Compound & Space group & System & Functional & Remark & Result \\
\hline
α-cristobalite SiO2(101) surface with 4.9 single silanol groups per nm² & - & C atom (in C10H24N3W; bonded to N and 3 C; one of 2 alike) of the adsorbed product of the step O-H* + W(NtBu)2(NMe2)2 → O-W(NtBu)2(NMe2)* + HNMe2, surface concentration Γ = 0.61 nm⁻² & r2SCAN ΔSCF on r2SCAN+rVV10 geometries & not checked against measurements; the product may have lower forms & core-level C 1s binding-energy shift (relative to C bonded to N and 3 C in gaseous W(NtBu)2(NMe2)2) 0.16 eV; initial-state part of the C 1s shift (relative to C bonded to N and 3 C in gaseous W(NtBu)2(NMe2)2) 0.65 eV; final-state (screening) part of the C 1s shift (relative to C bonded to N and 3 C in gaseous W(NtBu)2(NMe2)2) -0.49 eV \\
aqueous cleavage of the Ti-N bond of Ti(OOH)(OH)2-NHTi(OH)3 (a cluster model of titanium nitride in peroxide) by HF & - & microsolvated by 3 extra waters, 1 mol/L etchant, metal binds the entering ligand first & PBE0-D3(BJ)/SMD//B3LYP-D4 & this method missed its lab check; the metal has fewer neighbors than in many solids, so may react far more easily than its film; the metal may hold too few waters; ωB97M-V's barriers on metals are below measured ones; forms with a further bridge, which can be much lower, were left out & overall free-energy barrier ΔG‡ (25 °C, largest climb from the reactants or any earlier minimum) 33.2 kJ/mol; log10(k_Eyring/s⁻¹) per bond at 25 °C with 1 mol/L etchant 7.0 \\
bare W(110) & - & MoCl5 adsorbed on a full inhibitor layer of 1-hexyne (bound by BuCCH → C6H9* + ½ H2; 5.4 per nm²), less one molecule per cell,, 1.48 nm² cell & transition-state theory on r2SCAN+rVV10 & not checked against measurements; the adsorbed precursor is ionized, so this holds only at about one per cell; with estimated vibrations & Arrhenius desorption activation energy of the intact molecule at 400 °C 1.19 eV; log10(ν_des / s⁻¹) for desorption of the intact molecule at 400 °C 16.8; log10(k_des/s⁻¹) for molecular desorption at 250 °C 5.4; log10(k_des/s⁻¹) for molecular desorption at 400 °C 8.0; log10(k_des/s⁻¹) for molecular desorption at 550 °C 9.6 \\
monoclinic HfO2 & P21/c & chromium substituting for hafnium, net magnetization 3 μB (q = -1), 4 μB (q = -2) & r2SCAN & such energies were too low in their lab check & vertical defect-to-conduction-band transition energy, initial charge -2 2.55 eV \\
fluorinated wurtzite ZnO(10-10) with 11.9 F/nm² & - & reaction Zn* + PMe3(g) → Zn(PMe3)* at a top Zn atom (originally bonded to 4 F and 1 O), simulation cell with a 1.34 nm² cross-section parallel to the surface & HSE06-D3(BJ)//r2SCAN+rVV10 & not checked against measurements; a state may be metastable; the surface is metastable, as it has a lower form & ΔE of ligand uptake -1.28 eV \\
an O vacancy in a stack of monoclinic HfO2(001) between TaN(001) electrodes & - & 1.9 Å from the electrode's outer plane at interface 2, at a site bonded to 2 Hf + 1 Ta, 7.5×10¹³ per cm² & r2SCAN & one site in one model; includes another atom's leaving its site; not checked against measurements & formation energy at the metal gate Fermi level, chemical potential from O2 molecules 4.62 eV; oxygen scavenging energy of this site, with the O ending as an interstitial in the electrode interior (negative = favorable) 2.31 eV; energy to transfer this site's O onto an already vacant N site of the electrode (negative if energetically favourable) 1.90 eV; E(O moved to nearer interface) − E(O at this site) -1.36 eV \\
RhCp(CO)2 adsorbed on Al/Rh-terminated RhAl(110) & - & - & rev-vdW-DF2 & - & closest Rh(ads)–Al(surf) contact 2.56 Å; shortest bond between an Rh atom of the adsorbate and an Rh atom of the surface 2.81 Å; closest C(ads)–Rh(surf) contact 2.00 Å; maximum Rh–C bond distance in the adsorbate 2.34 Å; d_max(C-C) within the adsorbate 1.44 Å; C–O bond distance in the adsorbate 1.19 Å \\
gaseous AlBr3(SMe2) & - & name: tribromo(dimethyl sulfide)aluminium & ωB97X-D3(BJ) & - & maximum Br-Al-S angle 103 ° \\
single gas-phase pair of neutral Br and Zr atoms & - & energetically most favorable electronic state identified & scalar-relativistic r2SCAN & - & energy spacing of the two most stable electronic configurations identified at an interatomic distance of 0.3 Å 0.56 eV; energy spacing of the two most stable electronic configurations identified at an interatomic distance of 0.45 Å 0.04 eV; energy spacing of the two most stable electronic configurations identified at an interatomic distance of 0.5 Å 0.26 eV; energy spacing of the two most stable electronic configurations identified at an interatomic distance of 1 Å 0.97 eV; energy spacing of the two most stable electronic configurations identified at an interatomic distance of 1.1 Å 0.11 eV; energy spacing of the two most stable electronic configurations identified at an interatomic distance of 1.2 Å 0.02 eV \\
amorphous HfO2 between W(110) electrodes with 6.2 more O per nm² & - & W atom (bonded to 14 W at 2.73 to 3.21 Å; 4.5 Å into the electrode from the electrode's outer plane) in a stack & r2SCAN ΔSCF & atoms' shifts narrowly missed their lab check; one small model of the interface; the stack has a lower, rebuilt form & W 4f7/2 binding energy relative to the Fermi level, calibrated to one measured line 31.07 eV; XPS binding-energy shift of W 4f referenced to the average line in the electrode's interior -0.01 eV \\
gaseous AsS2⁻ & - & singlet, anion of: arsenic disulfide & ωB97X-D3(BJ) & - & zero-point energy correction 0.077 eV \\
wurtzite AlN with O on 6.25% of the anion sites and compensating vacancies on 2.08% of the cation sites & - & (0001) film at +1% biaxial strain, Al47N45O3 cell & LDA & the same calculation in r2SCAN+rVV10 missed its lab check & high-frequency dielectric constant perpendicular to the c axis 4.37; ε_∞,∥ 4.55 \\
the reaction C2H2* → 2 CH* on Si-terminated hexagonal MoSi2(10-11) & - & - & harmonic transition-state theory on r2SCAN+rVV10//rev-vdW-DF2 & the same calculation in rev-vdW-DF2 missed its lab check on barriers; a much lower path may exist & decadic logarithm of the forward rate coefficient in s⁻¹ at 200 °C -5.0; decadic logarithm of the forward rate coefficient in s⁻¹ at 300 °C -1.7; decadic logarithm of the forward rate coefficient in s⁻¹ at 400 °C 0.5; log10(k_rev/s⁻¹) at 300 °C, per site at unit coverages -2.1; log10 of the reactive sticking probability at 300 °C 0.0 \\
gas-phase dissociative electron attachment e⁻ + SnCl(NMe2) → Sn(NMe2)⁻ + Cl & - & - & r2SCAN-D4//ωB97X-D3(BJ) & not checked against measurements & thermochemical threshold at 0 K 3.39 eV \\
HfZrO4 & P21 & Ti on Hf's site, an ordered alloy & r2SCAN with HSE06 band edges & this method missed its lab check on levels & no-phonon line energy for hole trapping by the defect in charge state -1 3.99 eV; reorganisation energy λ for hole capture by a centre of charge -1 0.89 eV; average phonon energy ⟨ħω⟩ for hole trapping at a defect of charge -1 71 meV; lower bound on the Huang–Rhys factor S for hole capture in charge state -1 12.6; classical barrier for nonradiative hole capture in charge state -1 2.68 eV; emission linewidth at room temperature for hole capture by the -1 charge state 0.63 eV \\
step from cyclo[C(C(C)(CH2))CCHC(CH2)CHCH]* and O* (initial state) to cyclo[C(C(C)(CH2))CCC(CH2)CHCH]* and OH* (final state) on the Ru(10-15) facet & - & - & harmonic transition-state theory on r2SCAN+rVV10//rev-vdW-DF2 & the same calculation in rev-vdW-DF2 missed its lab check on barriers & log10(k_rev/s⁻¹) at 300 °C, per site at unit coverages 2.0 \\
dimer-reconstructed Si(100)-(2×1) surface with each dimer atom capped by one Cl & - & etch step (*Si)2(*SiCl)Si• + F2(g) → (*Si)2(*SiCl)SiF + F(g) (the dangling bond taking F from F2), simulation cell with a 1.18 nm² cross-section parallel to the surface & rev-vdW-DF2//r2SCAN+rVV10 & not checked against measurements; its electronic state is in doubt; other bonds change too & reaction energy to the adsorbed products, referenced to the separated reactants, excluding desorption -7.37 eV; product desorption energy 3.77 eV \\
2H-MoS2 & P63/mmc & interstitial H, 2H polytype, at the measured lattice, charge 0, Cs symmetry, local vibrational mode: the highest of 3, mainly a stretch of S-H & r2SCAN & - & fraction of the mode's kinetic energy localized on the defect's H atom 0.97; fraction of the mode's kinetic energy on one S atom 1.40 Å from the defect H atom 0.02; tilt of the defect H atom's oscillation direction away from the c-axis 44 ° \\
gas-phase dissociative ionization e⁻ + SiCl(NHMe) → SiCl⁺ + NHMe + 2 e⁻ & - & - & ωB97M-V//ωB97X-D3(BJ) & not checked against measurements & thermochemical threshold at 0 K 11.46 eV \\
Mo native oxide, modeled as a-MoO3 with 4.1 OH/nm² & - & reaction [C2H3O2]* + HfCl4 → Cl* + [C2H3O2]HfCl3* at a full inhibitor layer of acetic acid (bound by AcOH + OH* → C2H3O2* + H2O; 4.1 per nm²), less one molecule per cell,, 1.46 nm² supercell, gas pressure 10 Pa & transition-state theory on HSE06-D3(BJ)//r2SCAN+rVV10 & not checked against measurements; a structure isn't fully relaxed; one patch of a glass that a learned potential made; other bonds change too; the product can fall back, so it assumes a further step that takes 1 s; the reference layer relaxed to a lower form; with estimated vibrations & log10(r_net / s⁻¹) per site at 150 °C, competing reactions neglected 1.3; log10(r_net / s⁻¹) per site at 250 °C, competing reactions neglected -1.6; log10(r_net / s⁻¹) per site at 350 °C, competing reactions neglected -3.6 \\
GaN & P63mc & slip by [0001] on (10-10), between atomic planes 1.84 Å apart & r2SCAN & - & magnitude of the slip vector 5.184 Å \\
the Si-terminated fluorite CoSi2(111) / 11.4 C atoms per nm² / Si-terminated fluorite CoSi2(111) junction & - & listed from the bottom up, close-packed rows parallel, the two leads aligned & r2SCAN & an idealized interface; a lower structure may exist & Bader charge transfer per unit area, C (positive when the C donates electrons) -11.3 e/nm² \\
α-Al2O3 & R-3c & calcium-carbon pair (Ca_Al–C_Al), defect charge -2, C1 point symmetry & RPBE at r2SCAN's lattice & - & defect bond length d_C-O (shortest) 1.317 Å \\
single Ta atom on freestanding pristine monolayer HfS2 in the 1T phase & - & - & r2SCAN+rVV10 & this method missed its lab check; may not be converged & E_ads at the most favorable site, referenced to the isolated atom, positive for binding 5.16 eV; transition-state energy for penetration relative to the free atom -2.38 eV; relative energy of the deepest site (zero: Ta atom in its bulk) 3.14 eV; E_f of the penetration transition state (μ_Ta = bulk Ta) 5.93 eV \\